Calculations on Pt4NiCd (P4/mmm) with LDA yield a V/N of 14.4 A^3/atom.

Calculations on tetragonal C2 Mg1 (P42/mnm) (+3% biaxial strain in the (100) plane) with r²SCAN yield a V/N of 13.0 A^3/atom.

With r²SCAN, we obtain for orthorhombic B2 Co1 Mn1 (Pmc21) (at 6 GPa) a V/N of 7.8 A^3/atom.

Calculations on orthorhombic Ag2 Au9 Cu1 (Cmmm) (at 8 GPa) with PET-OMat-S (machine-learned potential) yield a V/N of 16.5 A^3/atom.